DFT results

Q: What does PBEsol give for RhZr in Cmmm?
A: The E_f is -0.77 eV/atom.

Q: What does PBEsol give for V2RuPt in Pmmm (2 + 2 superlattice)?
A: The E_f is -0.35 eV/atom.